First-principles data

crystal & case & method & remark & q(E_F = E_VBM), 4H-SiC [e] & stable charge state for E_F at the 4H-SiC conduction band minimum [e] \\
\hline
an O vacancy with added F near the interface of SiO2 on the polar faces of 4H-SiC (model 3) & 0.8 Å into the amorphous SiO2 from interface 1, the Si face, (0001), of 4H-SiC against SiO2 & HISS & one site in one model; shallow levels aren't counted; the passivant doesn't stay bonded at the defect; its depth differs with its charge & 1 & -1 \\
Si vacancy near the interface of an Al2O3 layer on 4H-SiC(0001) & Si-terminated (0001) 4H-SiC/Al2O3 interface 1, site 5.9 Å from it on the 4H-SiC side, bonded to 4 C & r2SCAN & one site in one model; shallow levels aren't counted; the defect moves or rebonds away from this site & 2 & -3 \\